Computed values

hydroxylated α-cristobalite SiO₂(101) with 4.9 single silanols per nm², reaction O-TaCl4* + BEt3 → O-TaEtCl3* + BEt2Cl (ligand swap with a co-reactant; following O-H* + TaCl5 → O-TaCl4* + HCl; the grafted Ta is bonded to one O and one OH of the surface), 1.63 nm² surface cell / r²SCAN+rVV10 / Bader charge of the reacting Ta atom at the transition state 2.68 e / Bader charge of the reacting Cl atom at the transition state -0.67 e / Bader charge of the reacting B atom at the transition state 1.95 e / Bader charge of the reacting C atom at the transition state -0.50 e
amorphous Ta₂O₅ surface with an OH density of 4.7 nm⁻², reaction [C4H9S]* + HfCl4 → Cl* + [C4H9S]HfCl3* at a full inhibitor layer of butanethiol (bound by BuSH + OH* → C4H9S* + H2O; 3.1 per nm²), less one molecule per cell,, 1.27 nm² supercell / r²SCAN+rVV10 (remark: an unconfirmed saddle; one patch of a glass that a learned potential made; the slab has a lower form) / Bader charge of the reacting Ta atom at the transition state 2.86 e / Bader charge of the reacting S atom at the transition state -0.58 e / Bader charge of the reacting Hf atom at the transition state 2.46 e / Bader charge of the reacting Cl atom at the transition state -0.62 e